First-principles data

When a surface Ti atom (bonded to 5 N, and to F of the adsorbate; 0.1 Å above the adsorbate-free surface's top heavy atom; one of 2 alike) beside reacted octafluorocyclobutane (split into C4F6 (on Ti) and 2 × F (on Ti)) on bare (100) face of TiN (adsorbed at an areal density of 0.86/nm²) is calculated with r²SCAN+rVV10 (remark: other products may be lower), the shortest Ti-N bond distance is 2.12 Å, the maximum bond distance r_max(Ti–N) is 2.23 Å and the length of the Ti-F bond to the adsorbed species is 1.83 Å.